Computed values

| formula | space group | case | theory | result | expt. |
|---|---|---|---|---|---|
| InGa2Al2Sb5 | R3m | - | PBE | mean atomic volume 31 Å^3/atom | - |
| PbSnO2 | - | two-dimensional structure, in-plane uniaxial ε = +2%, ⊥ shortest lattice translation | PBE | calculated E_g (direct) 2.506 eV | - |
| wurtzite AlSb | - | -2.25% strain along [0001], no Poisson relaxation | LDA | calculated energy band gap 0.8 eV | unstrained AlSb (F-43m): band gap 1.62 eV (300 K) |
| TaRuN2 | P-6 | - | MACE-MPA-0 (machine-learned potential) | mean atomic volume 11 Å^3/atom | - |
| TaWSSe3 | P3m1 | - | LDA | N(E) within ~0.2 eV of E_F 0.449 states/eV per atom | - |
| HfTi2N3 | Immm | +2.4% uniaxial strain along [100] | PET-OMat-S (machine-learned potential) | mean atomic volume 11 Å^3/atom | - |
| TiTaC2 | P4/mmm | - | PBEsol | mean atomic volume 10 Å^3/atom | - |
| ZrSe2 | - | two-dimensional structure | PBE | conduction band minimum below the vacuum level 5.1 eV | - |